{"compound": "gas-phase dissociative electron attachment e⁻ + InMe2(acac) → InMe(acac)⁻ + CH3", "system": "acac: acetylacetonato", "method": "r2SCAN-D4//ωB97X-D3(BJ)", "remark": "not checked against measurements", "reaction threshold energy from thermochemistry at 0 K [eV]": 1.09}
{"compound": "electron-impact ion-pair formation from gas-phase WHCl4 giving WCl4⁺ and H⁻", "method": "PBE0-D3(BJ)//ωB97X-D3(BJ)", "remark": "not checked against measurements", "reaction threshold energy from thermochemistry at 0 K [eV]": 9.34}
{"compound": "the gas-phase dissociative electron attachment e⁻ + GaCl2(NMe3) → GaCl(NMe3) + Cl⁻", "method": "ωB97M-V//ωB97X-D3(BJ)", "remark": "not checked against measurements", "reaction threshold energy from thermochemistry at 0 K [eV]": -0.97}
{"compound": "reaction IrBr(CO)(g) + e⁻ → Ir(CO)⁻(g) + Br(g)", "method": "ωB97M-V//ωB97X-D3(BJ)", "remark": "not checked against measurements; unsure, as CCSD(T) disagrees", "reaction threshold energy from thermochemistry at 0 K [eV]": 2.00}
{"compound": "gas-phase reaction e + RuF2(OH) → OH⁺ + RuF2 + 2e", "method": "CCSD(T)//ωB97X-D3(BJ)", "remark": "not checked against measurements", "reaction threshold energy from thermochemistry at 0 K [eV]": 15.33}
{"compound": "the gas-phase ion-pair formation e⁻ + AcOtBu → OtBu⁻ + CH3CO⁺ + e⁻", "system": "parent molecule: tert-butyl acetate", "method": "B2GP-PLYP-D3(BJ)//ωB97X-D3(BJ)", "remark": "not checked against measurements", "reaction threshold energy from thermochemistry at 0 K [eV]": 9.26}
{"compound": "gas-phase dissociative electron attachment e⁻ + TiCpBr → TiBr⁻ + Cp", "method": "ωB97M-V//ωB97X-D3(BJ)", "remark": "not checked against measurements", "reaction threshold energy from thermochemistry at 0 K [eV]": 3.40}
{"compound": "electron-impact ion-pair formation from gas-phase ZrClBr giving ZrBr⁺ and Cl⁻", "method": "B2GP-PLYP-D3(BJ)//ωB97X-D3(BJ)", "remark": "not checked against measurements", "reaction threshold energy from thermochemistry at 0 K [eV]": 8.33}
{"compound": "gas-phase dissociative ionization e⁻ + SeH(NHMe) → SeH⁺ + NHMe + 2 e⁻", "method": "PBE0-D3(BJ)//ωB97X-D3(BJ)", "remark": "not checked against measurements", "reaction threshold energy from thermochemistry at 0 K [eV]": 11.93}
{"compound": "TeO(OH)2⁺ + O + 2e⁻ channel in electron ionization of gaseous TeO2(OH)2", "method": "B2GP-PLYP-D3(BJ)//ωB97X-D3(BJ)", "remark": "not checked against measurements", "reaction threshold energy from thermochemistry at 0 K [eV]": 12.16}
{"compound": "reaction SnF4(OH2)(g) + e⁻ → SnF3(OH2)⁻(g, weakly bound fragment complex) + F(g)", "method": "B2GP-PLYP-D3(BJ)//ωB97X-D3(BJ)", "remark": "not checked against measurements", "reaction threshold energy from thermochemistry at 0 K [eV]": 0.43}
{"compound": "gas-phase dissociative electron attachment e⁻ + AlMe(OiPr) → AlMe + OiPr⁻", "method": "ωB97M-V//ωB97X-D3(BJ)", "remark": "not checked against measurements", "reaction threshold energy from thermochemistry at 0 K [eV]": 1.54}